Simulation summary

r2SCAN+rVV10 run on SiO₂(101) (α-cristobalite, 4.9 single silanols/nm²), band of the C-O stretch of CO bonded to Ru (the higher in wavenumber of 2 such; one mode per cell) at the reacting site after the step Ru(chd)(CO)3 → Ru(chd)(CO)2* + CO (chd = 1,3-cyclohexadiene), cell area 1.6 nm² (remark: the product may have lower forms) finished: mean length of the bonds involved in the stretch = 1.163 Å, axial component of the bond's Cartesian interatomic force constant = 90.8 eV/Å²